* gaseous Ru(CO)(PMe3), name: carbonyl(trimethylphosphine)ruthenium: binary-encounter-Bethe (BEB) theory on Hartree-Fock orbitals with an ωB97M-V threshold (remark: not checked against measurements; Hartree-Fock's electronic state may differ from DFT's; a ground state's spin is unsure) total electron-impact ionization cross section at 50 eV 21.6 Å², total electron-impact ionization cross section at 70 eV 22.6 Å², total electron-impact ionization cross section at 100 eV 22.0 Å², total electron-impact ionization cross section at 200 eV 17.5 Å², total electron-impact ionization cross section at 500 eV 10.3 Å², total electron-impact ionization cross section at 1000 eV 6.25 Å²
* gaseous IrCp(CO)(SMe2), name: carbonyl(cyclopentadienyl)(dimethyl sulfide)iridium: binary-encounter-Bethe (BEB) theory on Hartree-Fock orbitals with an ωB97M-V threshold (remark: not checked against measurements; Hartree-Fock's electronic state may differ from DFT's) total electron-impact ionization cross section at 50 eV 27.4 Å², total electron-impact ionization cross section at 70 eV 29.0 Å², total electron-impact ionization cross section at 100 eV 28.3 Å², total electron-impact ionization cross section at 200 eV 22.5 Å², total electron-impact ionization cross section at 500 eV 13.3 Å², total electron-impact ionization cross section at 1000 eV 8.07 Å²
* gaseous HfCp(OH)2, name: (cyclopentadienyl)dihydroxohafnium: binary-encounter-Bethe (BEB) theory on Hartree-Fock orbitals with an ωB97M-V threshold (remark: not checked against measurements; Hartree-Fock's electronic state may differ from DFT's) total electron-impact ionization cross section at 50 eV 17.7 Å², total electron-impact ionization cross section at 70 eV 18.8 Å², total electron-impact ionization cross section at 100 eV 18.4 Å², total electron-impact ionization cross section at 200 eV 14.8 Å², total electron-impact ionization cross section at 500 eV 8.82 Å², total electron-impact ionization cross section at 1000 eV 5.38 Å²
* gaseous TiF2(NMe2), name: (dimethylamido)difluorotitanium: binary-encounter-Bethe (BEB) theory on Hartree-Fock orbitals with an ωB97M-V threshold (remark: not checked against measurements; Hartree-Fock's electronic state may differ from DFT's) total electron-impact ionization cross section at 50 eV 10.6 Å², total electron-impact ionization cross section at 70 eV 11.9 Å², total electron-impact ionization cross section at 100 eV 12.1 Å², total electron-impact ionization cross section at 200 eV 10.3 Å², total electron-impact ionization cross section at 500 eV 6.46 Å², total electron-impact ionization cross section at 1000 eV 4.02 Å²
* gaseous AlCpH, name: (cyclopentadienyl)hydridoaluminium: binary-encounter-Bethe (BEB) theory on Hartree-Fock orbitals with an ωB97M-V threshold (remark: not checked against measurements) total electron-impact ionization cross section at 50 eV 14.2 Å², total electron-impact ionization cross section at 70 eV 14.6 Å², total electron-impact ionization cross section at 100 eV 13.8 Å², total electron-impact ionization cross section at 200 eV 10.6 Å², total electron-impact ionization cross section at 500 eV 6.05 Å², total electron-impact ionization cross section at 1000 eV 3.64 Å²
* gaseous GaMeEt, name: ethyl(methyl)gallium: binary-encounter-Bethe (BEB) theory on Hartree-Fock orbitals with an ωB97M-V threshold (remark: not checked against measurements) total electron-impact ionization cross section at 50 eV 11.6 Å², total electron-impact ionization cross section at 70 eV 12.1 Å², total electron-impact ionization cross section at 100 eV 11.7 Å², total electron-impact ionization cross section at 200 eV 9.25 Å², total electron-impact ionization cross section at 500 eV 5.54 Å², total electron-impact ionization cross section at 1000 eV 3.43 Å²
* gaseous FeCp(CO)2, name: dicarbonyl(cyclopentadienyl)iron: binary-encounter-Bethe (BEB) theory on Hartree-Fock orbitals with an ωB97M-V threshold (remark: not checked against measurements; Hartree-Fock's electronic state may differ from DFT's) total electron-impact ionization cross section at 50 eV 15.6 Å², total electron-impact ionization cross section at 70 eV 17.3 Å², total electron-impact ionization cross section at 100 eV 17.6 Å², total electron-impact ionization cross section at 200 eV 15.0 Å², total electron-impact ionization cross section at 500 eV 9.34 Å², total electron-impact ionization cross section at 1000 eV 5.82 Å²
* gaseous TiCl(NH2), name: amidochlorotitanium: binary-encounter-Bethe (BEB) theory on Hartree-Fock orbitals with an ωB97M-V threshold (remark: not checked against measurements; Hartree-Fock's electronic state may differ from DFT's) total electron-impact ionization cross section at 50 eV 9.19 Å², total electron-impact ionization cross section at 70 eV 9.65 Å², total electron-impact ionization cross section at 100 eV 9.38 Å², total electron-impact ionization cross section at 200 eV 7.49 Å², total electron-impact ionization cross section at 500 eV 4.43 Å², total electron-impact ionization cross section at 1000 eV 2.70 Å²
* gaseous V(OiPr)2, name: diisopropoxovanadium: binary-encounter-Bethe (BEB) theory on Hartree-Fock orbitals with an ωB97M-V threshold (remark: not checked against measurements; Hartree-Fock's electronic state may differ from DFT's) total electron-impact ionization cross section at 50 eV 20.3 Å², total electron-impact ionization cross section at 70 eV 22.1 Å², total electron-impact ionization cross section at 100 eV 21.9 Å², total electron-impact ionization cross section at 200 eV 18.0 Å², total electron-impact ionization cross section at 500 eV 10.9 Å², total electron-impact ionization cross section at 1000 eV 6.66 Å²
* gaseous SbEt2, name: diethylantimony: binary-encounter-Bethe (BEB) theory on Hartree-Fock orbitals with an ωB97M-V threshold (remark: not checked against measurements) total electron-impact ionization cross section at 50 eV 15.7 Å², total electron-impact ionization cross section at 70 eV 16.1 Å², total electron-impact ionization cross section at 100 eV 15.3 Å², total electron-impact ionization cross section at 200 eV 11.6 Å², total electron-impact ionization cross section at 500 eV 6.62 Å², total electron-impact ionization cross section at 1000 eV 3.96 Å²
* gaseous Ru(CO)4(CNMe), name: tetracarbonyl(methyl isocyanide)ruthenium: binary-encounter-Bethe (BEB) theory on Hartree-Fock orbitals with an ωB97M-V threshold (remark: not checked against measurements; Hartree-Fock's electronic state may differ from DFT's) total electron-impact ionization cross section at 50 eV 19.0 Å², total electron-impact ionization cross section at 70 eV 21.0 Å², total electron-impact ionization cross section at 100 eV 21.3 Å², total electron-impact ionization cross section at 200 eV 18.0 Å², total electron-impact ionization cross section at 500 eV 11.1 Å², total electron-impact ionization cross section at 1000 eV 6.87 Å²
* gaseous Ru(CO)(CNMe), name: carbonyl(methyl isocyanide)ruthenium: binary-encounter-Bethe (BEB) theory on Hartree-Fock orbitals with an ωB97M-V threshold (remark: not checked against measurements; Hartree-Fock's electronic state may differ from DFT's; a ground state's spin is unsure) total electron-impact ionization cross section at 50 eV 15.1 Å², total electron-impact ionization cross section at 70 eV 16.0 Å², total electron-impact ionization cross section at 100 eV 15.8 Å², total electron-impact ionization cross section at 200 eV 12.8 Å², total electron-impact ionization cross section at 500 eV 7.72 Å², total electron-impact ionization cross section at 1000 eV 4.72 Å²
* gaseous TiF(NH2), name: amidofluorotitanium: binary-encounter-Bethe (BEB) theory on Hartree-Fock orbitals with an ωB97M-V threshold (remark: not checked against measurements; Hartree-Fock's electronic state may differ from DFT's) total electron-impact ionization cross section at 50 eV 6.47 Å², total electron-impact ionization cross section at 70 eV 7.04 Å², total electron-impact ionization cross section at 100 eV 7.10 Å², total electron-impact ionization cross section at 200 eV 6.02 Å², total electron-impact ionization cross section at 500 eV 3.75 Å², total electron-impact ionization cross section at 1000 eV 2.33 Å²
* gaseous Ag(MeCp), name: (methylcyclopentadienyl)silver: binary-encounter-Bethe (BEB) theory on Hartree-Fock orbitals with an ωB97M-V threshold (remark: not checked against measurements; Hartree-Fock's electronic state may differ from DFT's) total electron-impact ionization cross section at 50 eV 19.0 Å², total electron-impact ionization cross section at 70 eV 19.9 Å², total electron-impact ionization cross section at 100 eV 19.3 Å², total electron-impact ionization cross section at 200 eV 15.5 Å², total electron-impact ionization cross section at 500 eV 9.21 Å², total electron-impact ionization cross section at 1000 eV 5.62 Å²
* gaseous RuMe(CO), name: carbonyl(methyl)ruthenium: binary-encounter-Bethe (BEB) theory on Hartree-Fock orbitals with an ωB97M-V threshold (remark: not checked against measurements; Hartree-Fock's electronic state may differ from DFT's) total electron-impact ionization cross section at 50 eV 11.3 Å², total electron-impact ionization cross section at 70 eV 12.0 Å², total electron-impact ionization cross section at 100 eV 11.8 Å², total electron-impact ionization cross section at 200 eV 9.64 Å², total electron-impact ionization cross section at 500 eV 5.81 Å², total electron-impact ionization cross section at 1000 eV 3.56 Å²
* gaseous FeCl, name: iron monochloride: binary-encounter-Bethe (BEB) theory on Hartree-Fock orbitals with an ωB97M-V threshold (remark: not checked against measurements; Hartree-Fock's electronic state may differ from DFT's; a ground state's spin is unsure) total electron-impact ionization cross section at 50 eV 6.84 Å², total electron-impact ionization cross section at 70 eV 6.97 Å², total electron-impact ionization cross section at 100 eV 6.66 Å², total electron-impact ionization cross section at 200 eV 5.30 Å², total electron-impact ionization cross section at 500 eV 3.22 Å², total electron-impact ionization cross section at 1000 eV 2.00 Å²